| formula | symmetry | case | method | remark | initial-state La 3d core-level binding-energy shift relative to the perfect crystal, averaged over 4 atoms 3.4 Å from the defect center [eV] |
|---|---|---|---|---|---|
| hexagonal La2O3 | P-3m1 | Al on La's site next to Al on La's site, charge 0 | r2SCAN | such values missed their lab check, which had only other elements | 0.14 |